| formula | system | method | remark | result |
|---|---|---|---|---|
| α-cristobalite SiO2(101) with 4.9 single silanols per nm² | surface O atom (bonded to H and Si, and to Y of the adsorbate; donating an H bond to Cl; 0.1 Å above the adsorbate-free surface's top heavy atom) beside the adsorbed product of the step Y-O-H* + HfCl4 → Y-O-HfCl3* + HCl (earlier: YCp3 binds at O-H and loses Cp as CpH, then H2O replaces the grafted group's Cp with OH, releasing CpH (twice)), coverage 0.61 per nm² | r2SCAN ΔSCF on r2SCAN+rVV10 geometries | its lab check passed, but had no case like this; one OH had gained or lost an atom beforehand, which the equation doesn't show; the product may have lower forms | core-level O 1s binding energy (from the vacuum level of the adsorbate-free surface, calibrated to one measured line) 539.14 eV; core-level O 1s binding-energy shift (relative to the substrate's own line) 1.17 eV; initial-state part of the O 1s shift (relative to the substrate's own line) 1.02 eV; final-state (screening) part of the O 1s shift (relative to the substrate's own line) 0.15 eV |
| am-InGaZnO4 | O atom (neighbours Ga at 1.83 Å (which has 3 O), Ga at 1.92 Å (5 O), Zn at 1.92 Å (4 O); 3.72 Å from the defect) at an O vacancy holding one H (charge 0; as H on metal; the missing O was bonded to 1 Ga and 2 Zn; nearest metals Zn at 1.9 Å, Ga at 1.9 Å, Zn at 2.2 Å, Ga at 2.8 Å and Zn at 2.9 Å) | r²SCAN | a learned potential made the glass; the structure isn't a minimum in HSE06; this form is never the stable one in HSE06 | net s spin on the atom (in its PAW sphere) 0.004 electrons; net p spin on the atom (in its PAW sphere) 0.075 electrons |